Simulation summary

Formula & Symmetry & Theory & Result \\
\hline
Zr$_2$WNi & P4/mmm & DFT (r2SCAN) & DOS at the Fermi level (SOC included) 0.81 per eV per atom; E$_{coh}$ (SOC) 5.90 eV per atom \\
Sr4N2AtBr & R-3m & r²SCAN+rVV10 & conduction-band density-of-states effective mass 0.51 m0; effective density of states in the conduction band at 300 K 9.2e+18 cm⁻³; energy of the next conduction band above the lowest one 0.49 eV; m$_h$ 12 m0; valence band DOS mass 24 m0; effective DOS N$_v$ (T = 300 K) 2.9e+21 cm⁻³ \\